First-principles data

B2NP [R3m], biaxially strained by +1.6% in the (11-20) plane / GFN1-xTB (tight binding) / cell volume per atom: 9.2 Å3/atom
ordered Sn0.5Ge0.25Si0.25 [Pm] / DFT (LDA) / cell volume per atom: 27.2 Å3/atom